Calculated properties

[DFT (PBEsol)] LaSn2BiO6 in R-3, uniaxially strained by +1.5% along [11-20] (remark: doubtful): harmonic mean of the directional hole effective masses = 1.704 m_e
[GFN1-xTB (tight binding)] SnPb7Se4Te4 in Pm, -2.4% equibiaxial strain in (010): total energy per atom referenced to zero strain = 14.79 meV atom⁻¹, average of the two in-plane principal stresses (tension taken as positive) = -3.413 GPa
[HSE06 hybrid DFT] Ru7Rh2Ni in P3m1, -3% equibiaxial strain in (0001): volume per atom = 12.5 Å3/atom
[r²SCAN+D4] C3Br5AuClN in P2_1/m (remark: doubtful: the cell's symmetry or starting geometry may have kept it from a lower structure): electron effective mass m* = 1.51 m_e
[MEAM (force field)] Mn3FeCo4 in P4/mmm (remark: without LO-TO splitting): highest-frequency Γ mode without LO–TO splitting = 284 cm-1
[PET-OMat-S (machine-learned potential)] RbTlZn2P2 in P-3m1: volume per atom = 25.7 Å3/atom
[HSE06 hybrid DFT] Pb4SSeTe2 in Imm2: theoretical energy band gap = 0.75 eV
[r2SCAN meta-GGA] BaLaSe2F in P4/nmm: electron effective mass m* = 0.46 m_e
[r2SCAN meta-GGA] Sc3InO in Pm-3m, uniaxially strained by +1.5% along [111]: volume per atom = 17.7 Å3/atom
[evGW@r²SCAN] Pb3SrTa2Se9 in P-3m1: theoretical energy band gap = 0.82 eV
[DFT (PBEsol)] MgPb2ZnTe4 in Pmm2: softest optical mode frequency at q = 0 (negative if unstable) = 17.13 cm-1
[r2SCAN meta-GGA] CoPtSn8 in C222: length of lattice vector a = 6.349 Å, cell parameter along the b axis = 11.45 Å, c lattice constant = 6.310 Å, density = 8.718 g/cm3, mean nearest-neighbor separation = 2.695 Å
[optB88-vdW] hexagonal Ni2In in P6_3/mmc: theoretical energy band gap = 0.00 eV
[TM] MnS2 in R-3m, on the lattice of TiS2: net magnetization = 1.00 μB/atom
[r2SCAN meta-GGA] Mn2AgSnTe4 in I-42m, at the lattice parameters of Mn2AgSnSe4: mean nearest-neighbor separation = 2.567 Å, mean distance d_avg of the 4 nearest atoms from the Te site = 2.606 Å
[HSE12s] Pt2Pb3 in P-3m1: volume per atom = 24.1 Å3/atom
[DFT (PBEsol)] Pt3Ni3GeSi2 in I-4m2: volume per atom = 14.2 Å3/atom
[DFT (PBEsol)] Si2CAs4 in Aea2: electronic density of states near the Fermi level (within about 0.4 eV) = 0.185 states/eV per atom
[rVV10] CH6N3O4Re in P-1, pressure: 6 GPa: 50th-percentile optical transition energy = 7.111 eV
[DFT-LDA] CdClI in P21/m, +3.6% uniaxial strain along [001], other dimensions held (remark: doubtful): harmonic mean of the directional hole effective masses = 0.726 m_e
[r2SCAN meta-GGA] HfNbTaTiC4 in P-1, -2.4% biaxial strain in the (100) plane: volume per atom = 10.8 Å3/atom
[PET-OMat-S (machine-learned potential)] Fe5Al6 in Immm, -0.5% equibiaxial strain in (010): volume per atom = 12.9 Å3/atom
[r²SCAN+D3(BJ)] InTeBr in C2/m, at the lattice parameters of RhTeBr: electronic density of states near the Fermi level (within about 0.2 eV) = 0.077 states/eV per atom
[HISS] C6H4ClNO2 in P-1: theoretical minimum vertical band gap = 5.072 eV
[r2SCAN meta-GGA] LiSe8 in Cm: average Se-site bond length (first coordination sphere) = 2.220 Å
[r2SCAN meta-GGA] SnGe2 in C222_1: shear modulus (VRH average) = 40.81 GPa, Hill-averaged Young's modulus = 96.47 GPa, ν_VRH = 0.182, empirically estimated Vickers hardness = 6.162 GPa, speed of sound (longitudinal, polycrystalline) = 4.170 km/s
[DFT (PBEsol)] CrPd9Ag2 in P4/mmm, ↑↓↑↓ spin stacking of (001) planes (remark: doubtful: the cell isn't fully relaxed): electronic density of states near the Fermi level (within about 0.4 eV) = 1.142 states/eV per atom, maximum site-projected spin moment = 2.531 μB, energy difference ΔE relative to the ferromagnetically initialised solution = 71.34 meV per Cr atom
[DD-RSH-CAM] YHCl2 in P6_3/mmc, uniaxially strained by +1% along [1-100]: theoretical energy band gap = 6.56 eV
[HSE06 hybrid DFT] cubic SrTaO3, +4.5% equibiaxial strain in (110): electronic density of states near the Fermi level (within about 0.2 eV) = 0.204 states/eV per atom, total energy per atom referenced to zero strain = 49.40 meV atom⁻¹, average of the two in-plane principal stresses (tension taken as positive) = 12.72 GPa
[DFT (PBEsol)] NbCo2Al6 in Fmmm: E_form = -0.26 eV/atom
[r2SCAN meta-GGA] IrNi5 in P-62m, +0.75% equibiaxial strain in (0001): electronic density of states near the Fermi level (within about 0.2 eV) = 1.245 states/eV per atom, DOS spin polarization near E_F = -74.85 %, maximum site-projected spin moment = 0.873 μB, orbital magnetic moment of the most magnetic element = 0.115 μB, total energy per atom referenced to zero strain = 2.043 meV atom⁻¹, average of the two in-plane principal stresses (tension taken as positive) = 3.255 GPa
[DFT (PBEsol)] K5AuBi2 in R-3m (remark: doubtful): harmonic mean of the directional hole effective masses = 0.672 m_e